Compound, Symmetry, Case, Method, Remark, Result
cubic yttrium sesquioxide, Ia-3, "yttrium–oxygen divacancy, charge -2, spin 1/2, on the Y site with 6 O at a mean 2.28 Å, about C1 symmetry, nucleus: O with 4 Y at 2.25 to 2.35 Å, 2.35 Å from the atom with the most spin", HSE06, -, p-orbital spin population in the atom's PAW sphere 0.010 electrons
zircon (ZrSiO4), -, "silicon–oxygen divacancy, charge -3, spin 1/2, about Cs symmetry, nucleus: O with 1 Si at 1.60 Å and 2 Zr at 2.12 to 2.26 Å, 5.82 Å from the atom with the most spin", HSE06, -, ¹⁷O Fermi contact term -8.98 MHz; anisotropic part b of the ¹⁷O hyperfine interaction (A∥ = a_iso + 2b) -0.80 MHz; ¹⁷O nuclear quadrupole coupling e²Qq/h -2.70 MHz; EFG asymmetry parameter η 0.44; atomic spin population (Voronoi partitioning) 0.006 electrons; l = 0 projected spin population in the atom's PAW sphere 0.001 electrons
"Hf(CH2)* dissociation to Hf* + CH2* on the Si-terminated (210) surface of HfSi, axes ordered b < c < a", -, -, harmonic transition-state theory on r2SCAN+rVV10//rev-vdW-DF2, the same calculation in rev-vdW-DF2 missed its lab check on barriers, "log10(k_f/s⁻¹) at 200 °C 0.8; log10(k_f/s⁻¹) at 300 °C 2.8; log10(k_f/s⁻¹) at 400 °C 4.1; log10 of the reverse rate constant in s⁻¹ at 300 °C, per site at unit coverages 7.7"
trigonal ditantalum carbide, P-3m1, "Ga diffusion via vacancies, on the Ta sublattice, in a pair with one Ta vacancy", r2SCAN, this method missed its lab check, extrinsic diffusion activation energy (fixed vacancy concentration) 2.90 eV
cubic zirconium(IV) carbide, Fm-3m, pure shear stress on the (110) plane in the [1-10] direction, RPBE, past the first instability in r2SCAN, shear component of the Cauchy stress at an imposed shear strain of 14% 20.1 GPa; shear component of the Cauchy stress at an imposed shear strain of 17.5% 23.1 GPa; shear component of the Cauchy stress at an imposed shear strain of 21% 25.2 GPa; shear component of the Cauchy stress at an imposed shear strain of 24.5% 26.2 GPa; shear component of the Cauchy stress at an imposed shear strain of 28% 26.6 GPa; shear component of the Cauchy stress at an imposed shear strain of 31.5% 25.9 GPa
"Hf(NMe2)4 adsorbed on AlN(10-10), with one NH2 on each top Al and one H on each top N", -, 1.08 intact molecules per nm², r2SCAN+rVV10, not checked against measurements, "electronic adsorption energy ΔE_ads, exothermic negative -1.09 eV"
monoclinic ZrO2, P21/c, "C on O's site next to La on Zr's site, in its lowest form at each charge", HSE06, it may have changed its form; not checked against measurements, "ΔE_form (-2% biaxial strain, (001) plane, q = +3, E_F at VBM) 325 meV"
m-phase ZrO2 (P21/c) containing yttrium at 6.25% and molybdenum at 3.12% of all cations, -, "unstressed, disorder represented by a single Zr29Y2MoO64 quasirandom cell", LDA, not checked against measurements, mean optical dielectric constant 5.39
solid C7H20BNOSi (SMILES [BH3-][N+]1([Si](C)(C)C)CCOCC1), -, "molecular crystal, space group P21/c, 4 formula units per primitive cell", r2SCAN+rVV10//rev-vdW-DF2, the same calculation in rev-vdW-DF2 missed its lab check on differences between like compounds; melting and decomposition are ignored, log₁₀(P_sat/Pa) at 25 °C -1.8; log₁₀(P_sat/Pa) at 75 °C 0.7; log₁₀(P_sat/Pa) at 125 °C 2.6; log₁₀(P_sat/Pa) at 175 °C 4.1; sublimation temperature T_sub at a vapour pressure of 1 mmHg 384 K
interstitial H near the interface of HfO2/SiO2 on Si0.75Ge0.25(001) strained to Si, -, "1.3 Å into the amorphous SiO2 from interface 1, the upper (001) face of Si0.75Ge0.25 against SiO2, bonded to 1 Si at charge +1, bonded to 1 Si at charge -1", HSE06, one site in one model; one charge is only metastable; its rebonding leaves an atom further out short of a bond; not converged with the cell's size; this method missed its lab check, +1/-1 CTL relative to the Si0.75Ge0.25 VBM -0.02 eV; depth of the (+1/-1) level below the Si0.75Ge0.25 conduction band minimum 0.93 eV; defect level (+1/-1) above E_V of a-SiO2 4.11 eV; (+1/-1) charge transition level below the CBM of amorphous SiO2 3.36 eV; defect level (+1/-1) above E_V of a-HfO2 3.44 eV; (+1/-1) charge transition level below the CBM of amorphous HfO2 2.12 eV
tetragonal strontium titanium trioxide, I4/mcm, "Co dopant on a Ti site, N↑ − N↓ equivalent to 3 μB at q = 0 and 4 μB at q = -1, higher-lying local minimum at q = 0", r2SCAN, the spin is unsure; a lower electronic state was found; depends on the cell's size; may include a distortion of the host itself, configuration coordinate displacement ΔQ for the 0/-1 transition 2.55 amu^½ Å; maximum ionic displacement between the 0 and -1 charge states 0.21 Å
amorphous ternary oxide containing indium and zinc in a mole ratio of 2 to 1, -, "O atom (bonded to 4 Zn at 1.91 to 2.29 Å), quenched structure 8, no defects", r2SCAN, such values missed their lab check; a learned potential made the glass, nuclear quadrupole coupling constant C_Q of ¹⁷O 1.75 MHz; EFG asymmetry parameter η 0.84